Computed values

| formula | symmetry | functional | refractive index at 589 nm (along a) | refractive index at 589 nm (along b) | refractive index at 589 nm (along c) |
|---|---|---|---|---|---|
| Ba2La3Cu2CmO10 | #38 | r2SCAN shifted to the HSE06 gap | 2.15 | 2.10 | 2.13 |